| Crystal | Symmetry | System | Functional | Remark | Quadrupole coupling eQVzz/h of ¹⁷O [MHz] | Net spin on the atom (in its Voronoi cell) [electrons] |
|---|---|---|---|---|---|---|
| HfO₂ | Pca2₁, orthorhombic | nitrogen dopant on an oxygen site adjacent to an aluminum dopant on a hafnium site, charge +3, spin 1/2, on the O site with 3 Hf at a mean 2.10 Å, about C1 symmetry, nucleus: O with 1 N at 1.35 Å and 2 Hf at 2.21 to 2.29 Å, 1.35 Å from the atom with the most spin | r2SCAN on HSE06 geometries | the electron may be partly the host's own | -12.9 | 0.122 |